DFT results

Calculations on the thallium vanadium oxide TlV3O9 (space group C2/m, No. 12) with r2SCAN+rVV10 yield a formation enthalpy of -2.21 eV/atom.

With r²SCAN, we obtain for a (331) slab of vanadium iridium silicide V6IrSi (space group F4_132, No. 210) a surface energy σ of 3.14 J/m2.